We ran optB88-vdW on rev-vdW-DF2 geometries on an ordered monolayer of the phosphonic acid C12H27O3P (R-PO(OH)2 → RPO3H* + ½ H2, R = dodecyl) on bare Pd(111) (3.81 molecules per nm², 1 per cell) (remark: not checked against measurements; r2SCAN+rVV10's magnetism here may be an artefact) and found that its energy change per molecule on reaction of the gas with the uncoated surface (negative if energy is released) is -2.50 eV.
We ran r2SCAN ΔSCF on r2SCAN+rVV10 geometries on an O atom (bonded to 3 Ta of the surface; one of 3 alike) of reacted O3 (split into 3 × O (on Ta)) on bare Ta(110) (coverage 0.81 per nm²) (remark: not checked against measurements; other products may be lower) and found that its O 1s XPS BE shift (ref. O bonded to O in O3 gas, adsorbate-free surface WF added) is -6.33 eV, its initial-state contribution to the O 1s core-level shift relative to O bonded to O in gas-phase O3 (work function of the adsorbate-free surface added) is -1.88 eV and its screening contribution to the O 1s binding energy shift vs. O bonded to O in gaseous O3 (adsorbate-free surface work function added) is -4.45 eV.
We ran DFT (r2SCAN) on a freestanding 1.09 nm thick membrane with (110) surface orientation, made of cubic TaN (tantalum nitride) (Fm-3m) (number of atomic layers N = 7) (remark: not checked against measurements; magnetic here, unlike the bulk, perhaps spuriously) and found that its formation energy per atom relative to the parent bulk crystal at 0 K is 0.209 eV atom⁻¹ and its excess energy normalized by the nominal surface area at 0 K is 1.71 J/m^2.
When heavily aluminum-doped GaN (P63mc, 2.78% of the gallium replaced, 1.2×10²¹ dopant atoms/cm³) (neutral dopants arranged periodically, fixed undoped r2SCAN cell, without spin-orbit interaction) is calculated with LAK on r2SCAN geometries (remark: not checked against measurements), the CB group velocity divided by that of the pristine host, corrected for supercell folding and taken at the level one electron per impurity atom would reach is 1, the fraction of spectral weight remaining in the unfolded conduction band at the one-electron-per-dopant filling level is 100 %, the proportion of conduction-band wavefunction weight on Al sites at EF assuming one electron per dopant is 0.4 % and the pre-doping CB weight on the replaced atom at EF for 1 e⁻ per dopant is 1.0 %.
When the Si-Si bond oxidation step with ClO⁻(aq) for Si(OH)2-Si on a (100)-like edge of a ten-atom cage cluster cut from bulk Si and terminated with H (extra explicit H2O: 3, etchant: 1 mol/L, path: alternative to lowest found, mechanism: multistep oxidation) is calculated with PBE0-D3(BJ)/SMD//B3LYP-D4 (remark: this method missed its lab check; only the oxidant's O transfer was searched, and its Cl transfer may be much faster), the ΔG‡ at 25 °C (maximum rise in G from the reactants or any prior minimum) is 52.3 kJ mol⁻¹.
When an ordered monolayer of the thiol C11H24OS (R-SH → RS* + H*, R = 11-hydroxyundecyl, H* on a surface anion) on adsorbate-free rutile-type TiO2(110) (coverage 3.49 molecules nm⁻², 2 per surface cell) is calculated with r2SCAN+rVV10 on rev-vdW-DF2 geometries (remark: not checked against measurements; sensitive to the slab's thickness; protons moved, so the layer isn't quite the equation's product), the energy change per molecule on reaction of the gas with the uncoated surface (negative if energy is released) is -1.95 eV.
When the reaction O-H* + ZrCl4 → O-ZrCl3* + HCl (first ligand exchange) on hydroxylated Al2O3(0001) of the α phase, with 5.1 terminal and 5.1 bridging OH groups per nm² (in-plane supercell area of 1.37 nm²) is calculated with transition-state theory on RPBE//r2SCAN+rVV10 (remark: r2SCAN+rVV10 missed its lab check on barriers), the base-10 logarithm of the forward reaction rate (s⁻¹ per vacant site) for the gaseous reactant at 1 Torr and 400 °C is -12.8.
When a PKA on the Si sublattice of Si2N2O (disilicon dinitride oxide) (sinoite structure, axes c < b < a, bonded to 3 N and 1 O, 200-atom cell at 0 K, recoil about 3° off [100] and 59° from pointing at a bonded neighbour, passing 1.5 Å from the N atom 0.9 Å ahead, single trajectory at 51.4 eV) is calculated with PBEsol on r2SCAN geometries (remark: not checked against measurements; run without spin, though a magnetic state lies lower), the E_stored (relaxed defect configuration) is 18.16 eV.
We ran r2SCAN+rVV10 on diamond(100)-(2×1) whose dimer atoms each carry one H, with 2.0 HCl adsorbed per nm² (surface area of 1.01 nm² per cell) (remark: a rebuilt layer, which a real surface needn't reach) and found that its no. of broken back bonds (whole cell) is 1.
We ran (RPA+rSE)@PBEsol//r2SCAN+rVV10 on the reaction H2O(g) → O(surface) + H2(g) on O-covered GaAs(110) at a coverage of 4.4 O atoms/nm², starting from the clean surface (surface area of 1.35 nm² per cell) (remark: r2SCAN+rVV10 missed its lab check on metals; a rebuilt layer, which a real surface needn't reach) and found that its mean differential reaction energy over the range from zero to this coverage is -0.40 eV.
We ran hybrid DFT (HSE06) on Tc on Zn's site in zincite (ZnO) (charge +3, spin 1, about C3v symmetry, nucleus: Zn with 4 O at 1.90 to 2.24 Å, 3.11 Å from the atom with the most spin, mean of 3 alike) (remark: the isotropic part lacks core polarization) and found that its smallest-magnitude principal value of the ⁶⁷Zn hyperfine tensor is 6.35 MHz, its principal component of A(⁶⁷Zn) with the second-largest absolute value is 6.49 MHz and its zinc-67 hyperfine interaction along the principal axis of strongest coupling is 7.53 MHz.
We ran r2SCAN on HSE06 geometries on Ti_Zr–V_O in monoclinic zirconia (P21/c) (charge 0, spin 1, on the O site with 3 Zr at a mean 2.09 Å, about C1 symmetry, nucleus: O with 2 Zr at 2.03 to 2.09 Å and 1 Ti at 2.04 Å, 2.04 Å from the atom with the most spin) and found that its ¹⁷O quadrupolar coupling constant CQ is 0.99 MHz and its spin-up minus spin-down electron count in the atom's Voronoi cell is 0.028 electrons.
We ran r2SCAN-D4//ωB97X-D3(BJ) on the reactant complex of the gas-phase insertion Pt(MeCp)(CH3)3 + SiHCl → Pt(SiHClCH3)(MeCp)(CH3)2 (spin multiplicity 1) (remark: not checked against measurements) and found that its relative enthalpy at 298 K (vs. separated reactants) is -32.4 kJ mol⁻¹.
We ran G0W0@ωB97X-D3(BJ)//ωB97X-D3(BJ) on gaseous ZrCl4(thf) (name: tetrachloro(tetrahydrofuran)zirconium) (remark: not checked against measurements) and found that its binding energy of occupied level 13, counted from the highest, with levels of like energy grouped is 14.3 eV, its binding energy of occupied level 14, counted from the highest, with levels of like energy grouped is 15.4 eV, its binding energy of occupied level 15, counted from the highest, with levels of like energy grouped is 16.1 eV, its binding energy of occupied level 16, counted from the highest, with levels of like energy grouped is 16.2 eV, its binding energy of occupied level 17, counted from the highest, with levels of like energy grouped is 18.2 eV and its binding energy of occupied level 18, counted from the highest, with levels of like energy grouped is 20.9 eV.
We ran hybrid DFT (HSE06) on an O vacancy with added H near the interface of amorphous SiO2 on amorphous InGaZnO4 (5.6 Å into the amorphous SiO2 from interface 2) (remark: one site in one model; the passivant doesn't stay bonded at the defect; its depth differs with its charge; not checked against measurements) and found that its binding energy with respect to atomic H (positive = exothermic binding), q = +2 → +2 is 1.58 eV.
We ran r2SCAN+rVV10 on a single Co adatom on Au-substituted Mo(110) (Au in 1/4 of the top layer) (remark: functionals disagree on its spin; the added element's arrangement is assumed) and found that its shortest distance to an Mo atom at the most stable adsorption site is 2.40 angstrom, its adsorption height at the most stable site, measured from the clean surface's topmost atom is 1.36 angstrom, its Bader charge at the most stable site is -0.14 e and its adatom local spin magnetic moment, magnitude, by Hirshfeld analysis at the energetically most favorable site is 1.93 Bohr magnetons.
When the reaction Mg (adatom) + Al (top layer) → Mg (top layer) + Al (adatom) (an adatom's exchange into the top layer) on clean AlAs(110) (1.36 nm² cell) is calculated with rev-vdW-DF2//r2SCAN+rVV10 (remark: not checked against measurements), the reaction energy (ΔE_rxn) is 0.15 eV.
When Sc_Hf–Ta_Hf in ferroelectric orthorhombic hafnium oxide (charge -1, spin 1/2, about C1 symmetry, nucleus: Ta with 7 O at 1.98 to 2.33 Å, part of the defect and with the most spin) is calculated with hybrid DFT (HSE06) (remark: the electron may be partly the host's own), the spin-up minus spin-down electron count in the atom's Voronoi cell is 0.712 electrons, the s-orbital spin population in the atom's PAW sphere is 0.088 electrons, the p contribution to the site's PAW-sphere spin magnetisation is 0.001 electrons, the Nd↑ − Nd↓ in the atom's PAW sphere is 0.705 electrons and the atomic f spin population ρf (PAW sphere) is 0.001 electrons.
We ran DFT (r2SCAN) on a Zn atom (bonded to 5 O; 2.49 Å from the defect) at interstitial H (charge +1; as a hydroxyl; nearest metals Zn at 2.3 Å, Ga at 2.5 Å, Zn at 2.5 Å, In at 2.7 Å and Ga at 2.9 Å) in amorphous In-Ga-Zn oxide (In:Ga:Zn = 2:1:2) (remark: such values missed their lab check; a learned potential made the glass) and found that its zinc-67 quadrupolar coupling C_Q is 27.5 MHz and its electric-field-gradient (EFG) asymmetry η is 0.44.
We ran LAK on r2SCAN geometries on an O atom (bonded to 4 Ga; to 3 Ga without the defect; 3.72 Å from the defect) at interstitial H (charge -1; as a hydroxyl; nearest metals Ga at 2.4 Å, Ga at 2.6 Å, Ga at 3.0 Å, Ga at 3.4 Å and Ga at 3.4 Å) in amorphous-phase Ga2O3 (remark: such values missed their lab check; a learned potential made the glass; metals trap two of the electrons; includes a lasting rearrangement of the glass) and found that its C_Q(¹⁷O) is 3.35 MHz.
We ran optB88-vdW//rev-vdW-DF2 on the reaction OH* → H* + O* on Si-terminated Mo3Si(110) precovered with 17.7 Si per nm² (1.35 nm² cell) (remark: the same calculation in rev-vdW-DF2 missed its lab check on clean surfaces' barriers; the search may have missed a lower arrangement of the layer; the barrier may be too low, as DFT didn't follow the whole path) and found that its reaction barrier measured from the adsorbed reactant is 0.82 eV and its transition-state destabilization relative to the clean surface, both energies referenced to the gas (positive = less stable) is -0.54 eV.
We ran DFT (r2SCAN) on polar orthorhombic (Pca21) Hf0.5Zr0.5O2 with Y on 6.25% of the cation sites and H on 3.12% of the anion sites (σ = 0, Hf15Zr15Y2O62H2 SQS (one configuration), monodomain, direction 1 = longest axis, direction 3 = +P defined from the fluorite structure) (remark: not checked against measurements) and found that its piezoelectric strain coefficient d33 is -1.7 pm/V, its piezoelectric strain coefficient d31 is -3.2 pm/V, its piezoelectric strain coefficient d32 is -2.4 pm/V, its piezoelectric strain coefficient d15 is -2.9 pm/V, its piezoelectric strain coefficient d24 is 7.2 pm/V and its d33,f of a substrate-clamped film along the c axis is -3.36 pm/V.
When O-site vacancy in a low-density amorphous InGaZnO4 model (5.24 g/cm³) (simulation cell of 168 atoms, sample ID 2) is calculated with HISS + transition-state theory with r2SCAN prefactors (remark: a learned potential made the glass; not checked against measurements), the log10 of the defect diffusion coefficient in cm²/s for charge state +2 at 100 °C is -24.2, the log10 of the defect diffusion coefficient in cm²/s for charge state +2 at 200 °C is -19.5, the log10 of the defect diffusion coefficient in cm²/s for charge state +2 at 300 °C is -16.5 and the log10 of the defect diffusion coefficient in cm²/s for charge state +2 at 400 °C is -14.4.
When an In atom (with a share of the trapped electrons; neighbours O at 2.12, 2.12, 2.23 and 2.23 Å; nearest metal In at 2.88 Å; 3.61 Å from the defect) at an O vacancy (charge 0; the missing O was bonded to 3 In; nearest metals In at 2.1 Å, In at 2.2 Å, In at 2.8 Å, In at 3.6 Å and In at 3.6 Å) in amorphous indium gallium zinc oxide with an atomic ratio of In:Ga:Zn = 10:1:1 is calculated with DFT (r2SCAN) (remark: not checked against measurements; a learned potential made the glass; it may ionize in a larger cell; includes a lasting rearrangement of the glass; with the core hole its sign may differ), the In 1s binding energy shift in the initial-state approximation, relative to the In mean in the pristine film is 0.53 eV and the In 1s binding energy shift in the initial-state approximation, relative to the same atom without the defect is 0.68 eV.
When N_P–V_P in zinc-blende indium phosphide (F-43m) (charge 0, spin 1/2, about C1 symmetry, nucleus: P with 4 In at 2.54 to 2.58 Å, 6.64 Å from the atom with the most spin) is calculated with DD-PBE0 on HSE06 geometries (remark: this charge is never the stable one; the isotropic part lacks core polarization), the A_iso(³¹P) is 66.6 MHz and the ³¹P anisotropic hyperfine coupling constant b (A∥ = a + 2b) is 6.63 MHz.
We ran r2SCAN ΔSCF on r2SCAN+rVV10 geometries on an O atom (in a molecule with no bond to the surface; bonded to H and C; donating an H bond to O) of intact adsorbed EtCOOH on Si(100)-2×1 surface saturated with H–Si–Si–OH dimers, all oriented the same way within a row (adsorbed at a surface density of 0.85 × 10¹⁴ per cm²) (remark: the surface is metastable, as it has a lower form; at best metastable, as a reacted form is lower) and found that its O 1s core-level binding energy (CLBE, from the surface's pre-adsorption vacuum level, aligned to one measured peak) is 538.06 eV.
We ran transition-state theory on HSE06-D3(BJ)//r2SCAN+rVV10 on the reaction N-SiH2(NH2)* + NH3 → N-SiH(NH2)2* + H2 (co-reactant's ligand exchange; following N-H* + SiH2(NEt2)2 → N-SiH2(NEt2)* + HNEt2 and then N-SiH2(NEt2)* + NH3 → N-SiH2(NH2)* + HNEt2; the grafted Si is bonded to one NH of the surface) on β-Si3N4(0001) with 6.0 NH2 and 6.0 NH per nm² (1.50 nm² cell) (remark: r2SCAN+rVV10 missed its lab check on barriers) and found that its decadic logarithm of the unimolecular rate constant (s⁻¹) for reaction of the adsorbed complex at 300 °C is -2.0 and its decadic logarithm of the unimolecular rate constant (s⁻¹) for reaction of the adsorbed complex at 400 °C is 0.0.
When CH3C(CH3)OH(a) → CH3C(CH2)OH(a) + H(a) on the W(110) facet is calculated with harmonic transition-state theory on RPBE//rev-vdW-DF2, the lg(k_fwd/s⁻¹) at 200 °C is 8.5, the lg(k_fwd/s⁻¹) at 300 °C is 9.3, the lg(k_fwd/s⁻¹) at 400 °C is 9.8 and the log10 of the backward rate constant in site⁻¹ s⁻¹ at 300 °C and unit coverages is 1.3.
When Hf0.5Zr0.5O2:(Al,P) in the polar Pca2₁ phase, on 3.12% and 3.12% of cation sites respectively (0 GPa, Hf15Zr15AlPO64 quasirandom supercell, single configuration) is calculated with DFT (PBEsol) (remark: not checked against measurements), the lattice constant a is 5.267 angstrom, the b-axis lattice constant is 5.034 angstrom and the lattice parameter c is 5.048 angstrom.
When one He atom in vitreous TiSi2O6 (at one cell's bottleneck, in a ring of 3 Ti, 3 Si and 6 O atoms, centred 2.26 Å from the nearest atom of the undisturbed glass, closest contact He to O 2.40 Å, at the transition state) is calculated with r2SCAN+rVV10 (remark: a learned potential made the glass), the highest harmonic frequency from the guest-only partial Hessian is 410 1/cm and the 2nd highest harmonic eigenfrequency of the guest with the glass immobilised is 370 1/cm.
We ran PBEsol on rescaled r2SCAN geometries on a freestanding 1.91 nm thick membrane with (10-10) surface orientation, made of hexagonal Re (rhenium) (P63/mmc) (16 atomic planes, both surfaces ending in Re 0.80 Å above the adjacent plane as cut) (remark: this method missed its lab check on elements' work functions) and found that its electron work function is 4.80 eV.
We ran harmonic transition-state theory on optB88-vdW//rev-vdW-DF2 on the reaction Ru(EtCp)2* → Ru(EtCp)* + (EtCp)* on Ru(10-15) precovered with 5.9 NH per nm² (in-plane cell area 1.69 nm²) (remark: the same calculation in rev-vdW-DF2 missed its lab check on clean surfaces' barriers; the barrier may be too high, as the path starts above the reactants' lowest state; the layer rearranges into a higher form than its reference, and a lower one may exist; the search may have missed a lower arrangement of the layer; may be too fast, as any rise to the separated fragments isn't counted) and found that its log10 of the reactive sticking coefficient at 300 °C, neglecting site blocking by the layer is 0.0.